Computed values

Within RPBE//rev-vdW-DF2, the reaction Si3H8* + Br* → SiH3SiH2SiH2* + HBr* on Si-terminated C54-TiSi2(111) (remark: not checked against measurements) is found to have a ΔE_rxn (species adsorbed separately) of 0.66 eV.

Within r2SCAN+rVV10, tricarbonyl(trimethylenemethane)ruthenium adsorbed on a full inhibitor layer of 1,3-dimethylimidazol-2-ylidene (bound by IMe → C5H7N2* + ½ H2; 3.8 per nm²) on clean (0001) facet of Ru (lateral cell area: 1.57 nm²) is found to have a d_min(H_molecule–C_inhibitor) of 2.60 Å, a h(Ru) of the precursor above the uppermost heavy atom of the unperturbed layer of 3.3 Å and a Bader net charge of the adsorbate of -0.05 e.

Within HSE06, SrPtIn4 (Cmcm) (r2SCAN structure, axes a < c < b) is found to have an areal ballistic conductance for transport normal to the (001) plane of 0.405 ×10¹⁵ S/m², an areal ballistic conductance for transport normal to the (100) plane of 0.496 ×10¹⁵ S/m², an areal ballistic conductance for transport normal to the (010) plane of 0.329 ×10¹⁵ S/m², an areal ballistic conductance for transport normal to the (110) plane of 0.487 ×10¹⁵ S/m², an areal ballistic conductance for transport normal to the (101) plane of 0.471 ×10¹⁵ S/m² and an areal ballistic conductance for transport normal to the (011) plane of 0.407 ×10¹⁵ S/m².

Within r2SCAN, Si-terminated fluorite CoSi2(100) with a flat, clean surface (113 Å² surface cell) (remark: the bare face reconstructs in this cell) is found to have a Δd12/d12 of 1.6 %.

the gas-phase dissociation Nb(NtBu)(NEt2)3⁺ → Nb(NtBu)(NEt2)2 + NEt2⁺ (rearranged) was studied in ωB97M-V//ωB97X-D3(BJ) (remark: not checked against measurements), where its D(0 K) equals 1.93 eV.

Within HSE06 on r2SCAN geometries, an O atom (bonded to 1 In, 1 Ga and 1 Zn; 3.67 Å from the defect) at an O vacancy (charge 0; the missing O was bonded to 2 In and 1 Ga; nearest metals In at 1.5 Å, In at 1.6 Å, Ga at 2.9 Å, Ga at 3.1 Å and In at 3.4 Å) in a-InGaZnO (In:Ga:Zn = 3:1:2) (remark: such values missed their lab check; a learned potential made the glass; it may ionize in a larger cell; includes a lasting rearrangement of the glass) is found to have a ¹⁷O quadrupole coupling constant (C_Q) of 5.03 MHz.

Within r2SCAN ΔSCF, an In atom (with a share of the trapped electrons; neighbours O at 2.13, 2.24 and 2.28 Å; nearest metal In at 2.94 Å; 1.91 Å from the defect) at an O vacancy (charge 0; the missing O was bonded to 4 In; nearest metals In at 1.9 Å, In at 2.1 Å, In at 2.2 Å, Ga at 3.3 Å and In at 3.6 Å) in amorphous In-Ga oxide (In:Ga = 1:2) (remark: not checked against measurements; a learned potential made the glass) is found to have a ΔBE(In 3d) relative to the In mean in the defect-free film of 0.01 eV.

gas-phase ligand exchange between SiCl(CH3)3 and SiH2Cl2 to form SiCl2(CH3)2 and SiH2ClCH3 was studied in ωB97M-V//ωB97X-D3(BJ) (remark: not checked against measurements), where its Δ‡H at 298 K (singlet PES, referenced to separated reactants) equals 226.3 kJ mol⁻¹.

Within r2SCAN+rVV10, a freestanding HfO2 membrane with (100) faces and 8 cation layers, derived from the polar oIII polymorph (Pca2_1) (polar c axis, coverage of 2 H2O per 25 Å² on each face) (remark: not checked against measurements) is found to have a mean d(M–H2O) for surface H2O bonded to 1 cation of 2.30 Å and an average Bader charge of surface H2O bonded to 1 cation of 0.02 e.

Interstitial O in monoclinic ZrO2 (P21/c) (charge 0, at a 3-fold site of O, C1 symmetry, local vibrational mode: the only one, mainly a stretch of O-O) was studied in r2SCAN, where its fraction of the mode's kinetic energy on one O atom 1.48 Å from the defect O atom equals 0.51 and its mode kinetic energy fraction on the defect O equals 0.49.

A native nitrogen interstitial in beta-Si3N4 (μ_tot(q = 0) = 1 μB, μ_tot(q = -1) = 0 μB, q = -1 in a metastable atomic configuration) was studied in HSE06, where its trap level Et − Ev (-1/0) equals 2.84 eV and its trap depth Ec − Et (-1/0) equals 2.92 eV.

Within rev-vdW-DF2//PBE0-D3(BJ), the gas-phase reaction SiH3N(CH3)2 → SiH3NCH3 + CH3 (remark: not checked against measurements) is found to have a ΔHr(T = 298 K) of 346.4 kJ mol⁻¹.

the reaction Mo(CH3C(CH2)(CH3)N)((CH3)3CN)* → Mo((CH3)3CN)* + CH3C(CH2)(CH3)N* on Mo(111) was studied in harmonic transition-state theory on RPBE//rev-vdW-DF2, where its log10 kf(200 °C) in s⁻¹ equals -0.3, its log10 kf(300 °C) in s⁻¹ equals 2.0, its log10 kf(400 °C) in s⁻¹ equals 3.6 and its log10 of the reverse rate coefficient in s⁻¹ per surface site at 300 °C, for unit coverages of the reacting species equals 8.3.

gaseous CF2I⁺ (singlet, cation of: difluoroiodomethyl radical) was studied in ωB97X-D3(BJ), where its net Hirshfeld charge on the C atom equals 0.31 e, its Hirshfeld partial charge on each fluorine atom equals 0.09 e and its net Hirshfeld charge on the I atom equals 0.51 e.

Within harmonic transition-state theory on optB88-vdW//rev-vdW-DF2, the formation of AlH* and N(CH3)3* from AlH(N(CH3)3)* on the (0001)-oriented Co surface (remark: the same calculation in rev-vdW-DF2 missed its lab check on barriers) is found to have a log10 kf(200 °C) in s⁻¹ of 6.0, a log10 kf(300 °C) in s⁻¹ of 7.3, a log10 kf(400 °C) in s⁻¹ of 8.2 and a log10 of the reverse rate coefficient in s⁻¹ per surface site at 300 °C, for unit coverages of the reacting species of 8.9.

Within r2SCAN, interstitial F in loosely packed, low-density amorphous InGaZnO4 (4.75 g/cm³) (total charge -1, fluoride configuration, first shell of F: Ga/In/In at 2.05/2.24/2.31 Å) (remark: a learned potential made the glass) is found to have a highest harmonic LVM wavenumber of the defect in a rigid host of 386 1/cm and a Bader charge q_Bader of that F of -0.81 e.

The chromium interstitial in β-MoSi2 (#180) was studied in HSE06 (remark: a lower state may be missing; a charge may not be stable; a further charge may be stable; this method missed its lab check), where its highest thermodynamically stable charge state equals 1 e.

The band of the O-H stretch of OH bonded to two Al (the lower in wavenumber of 2 such; one mode per cell) at the reacting site before the step O-H* + SiH3(NSi2H6) → O-SiH3* + disilazane on α-Al2O3(0001) (hydroxylated, bridging OH: 15.3 nm⁻²) (lateral cell size 1.4 nm²) was studied in r2SCAN+rVV10 (remark: such values missed their lab check in r2SCAN+rVV10), where its harmonic frequency ω equals 3806 1/cm, its fundamental frequency in the Morse oscillator model equals 3619 1/cm and its harmonic wavenumber after deuteration (H → D) equals 2769 1/cm.

Si-doped antipolar orthorhombic Pbca Hf0.5Zr0.5O2 with 9.38% of the cation sites occupied by Si (no applied stress, one SQS realization with cell contents Zr15Hf14Si3O64) was studied in r2SCAN+rVV10, where its average QTAIM atomic charge of Si equals 3.28 e, its average QTAIM atomic charge of Hf equals 2.73 e, its average QTAIM atomic charge of Zr equals 2.69 e and its average QTAIM atomic charge of O equals -1.38 e.

Within a collision-limit estimate on ωB97M(2)//PBE0-D3(BJ), the gas-phase reaction Co(MeCp)(cod) → Co(cod) + MeCp (cod: 1,5-cyclooctadiene) (remark: not checked against measurements; far from the other functionals) is found to have a log10 of an upper bound on the high-pressure rate constant in s⁻¹ at 200 °C of -36.3, a log10 of an upper bound on the high-pressure rate constant in s⁻¹ at 300 °C of -26.2 and a log10 of an upper bound on the high-pressure rate constant in s⁻¹ at 400 °C of -19.1.

Within HSE06 on r2SCAN geometries, 3C-SiC (F-43m) with Ge on 3.12% of the Si sites (1.5×10²¹ cm⁻³) (periodic array of neutral dopants, at the undoped r2SCAN lattice, no spin-orbit coupling) (remark: not checked against measurements) is found to have a conduction-band velocity normalised to the undoped value, after correction for supercell folding, at the energy to which one electron per dopant would fill the band of 1, a retained spectral weight (unfolded conduction band, at the level for 1 electron/dopant) of 99 %, a Ge character of the conduction band at the Fermi level corresponding to one electron per dopant of 2.3 % and a projected weight of the undoped conduction band on the atom to be replaced, at the level one electron per dopant would reach of 2.2 %.

Within PBEsol + Landauer transport, the CsCl-type RuAl Σ3 (111)[1-10] symmetric tilt boundary with Mn replacing Ru (solute coverage 1.62 atoms/nm²) (remark: the same calculation in r2SCAN missed its lab check on pure metals' clean boundaries; what a magnetic solute adds depends strongly on the functional; may not be converged) is found to have an additional specific resistance due to the solute of 0 fΩ m², an area-normalized resistance of 1.50 fΩ m², an electron reflection coefficient R (mean) of 67.5 % and a Landauer conductance per unit area of 0.4505 ×10¹⁵ S/m².

Within HSE06 ΔSCF, an O atom (bonded to 3 Hf at 2.06 to 2.24 Å; 1.9 Å into the amorphous HfO2 from the interface) in a stack of a-HfO2/a-InGaZnO4 stack (remark: atoms' shifts narrowly missed their lab check; one small model of the interface; the band offset between the layers probably has the wrong sign) is found to have a core-level shift (CLS) of O 1s from its mean binding energy at interior sites of the amorphous InGaZnO4 of -0.43 eV.

Within r2SCAN-D4/SMD//B3LYP-D4, the aqueous cleavage of the Si-H bond of Si(SiH3)(PH2)(OH)-H (a cluster model of silicon with phosphorus) by OH⁻ (microsolvated by 3 extra waters, 1 mol/L etchant, associative route) (remark: this method missed its lab check) is found to have a Gibbs free energy of activation ΔG‡ at 25 °C for the greatest climb from the reactants or any previously reached minimum of 55.3 kJ mol⁻¹ and a log10 k (Eyring, per bond, k in s⁻¹, 25 °C, 1 M etchant) of 3.1.